Simulation summary

ZrNb2Al (Cmcm, #63) was studied in r2SCAN, where its hyperbolic bandwidth equals 0.00 eV and its average interband dielectric loss factor ε″ over the 800–2500 nm band equals 47.

BaPdZn2 (R3m) was studied in r2SCAN, where its hyperbolic bandwidth equals 0.00 eV and its average interband dielectric loss factor ε″ over the 800–2500 nm band equals 27.

Within r2SCAN, Mg6GaBi (Amm2, #38) is found to have a hyperbolic bandwidth of 0.00 eV and an average interband dielectric loss factor ε″ over the 800–2500 nm band of 74.

Within r2SCAN+rVV10, beta-Sb2Te3 is found to have a hyperbolic bandwidth of 0.77 eV and an average interband dielectric loss factor ε″ over the 800–2500 nm band of 48.

VBeH (Cmcm, #63) was studied in r2SCAN, where its hyperbolic bandwidth equals 0.00 eV and its average interband dielectric loss factor ε″ over the 800–2500 nm band equals 45.

Within r2SCAN, Y2AuZn5 (Cmcm, #63) is found to have a hyperbolic bandwidth of 0.00 eV and an average interband dielectric loss factor ε″ over the 800–2500 nm band of 56.

Within r2SCAN, Sr5Al4 (C2/m, #12) is found to have a hyperbolic bandwidth of 0.00 eV and an average interband dielectric loss factor ε″ over the 800–2500 nm band of 24.

Within r2SCAN, Sc3Au2Ga3 (Cmcm, #63) is found to have a hyperbolic bandwidth of 0.00 eV and an average interband dielectric loss factor ε″ over the 800–2500 nm band of 41.

Within r2SCAN, IrPd2Ga2 (Cmmm) is found to have a hyperbolic bandwidth of 0.00 eV and an average interband dielectric loss factor ε″ over the 800–2500 nm band of 23.

Within r2SCAN, Hf6NbAl5 (Cmmm, #65) is found to have a hyperbolic bandwidth of 0.00 eV and an average interband dielectric loss factor ε″ over the 800–2500 nm band of 44.

LaCu5Ga2 (Immm, #71) was studied in r2SCAN, where its hyperbolic bandwidth equals 0.00 eV and its average interband dielectric loss factor ε″ over the 800–2500 nm band equals 52.

Within r2SCAN, YRhGa2 (Cmcm, #63) is found to have a hyperbolic bandwidth of 0.00 eV and an average interband dielectric loss factor ε″ over the 800–2500 nm band of 27.